Simulation summary

* Cu5Cr2O10 in P-1: r²SCAN+U atomic volume 11.8 Å³/atom
* CaNi2O3(O2) in Pmmn: r²SCAN shear elastic modulus 40 GPa, E 105 GPa
* UTc2Ni in P4/mmm: r²SCAN E_f -0.17 eV per atom
* LiTiCoSi in F-43m: r²SCAN bulk elastic modulus 163 GPa
* Th4N3 in I4/mmm: r²SCAN magnetic moment 0.00 μ_B/atom
* MgIn2N2 in R-3m: r²SCAN+rVV10 magnetic moment 0.00 μ_B/atom
* ZrSnF6 in Fm-3m: HSEsol calculated band gap 5.55 eV
* Mo3FeB3 in Cmcm: r²SCAN shear elastic modulus 189 GPa, E 468 GPa